First-principles data

Nb2O7Zr in P212121, No. 19
functional: r²SCAN+rVV10
volume per atom: 10.2 A^3/atom

AlGaInMnO6 in P1, No. 1
functional: r2SCAN
volume per atom: 11.3 A^3/atom

PbPd2Sc in Fm-3m, No. 225
functional: r2SCAN
volume per atom: 18.3 A^3/atom

Pb2TiO5 in Ima2
functional: r2SCAN
volume per atom: 13.7 A^3/atom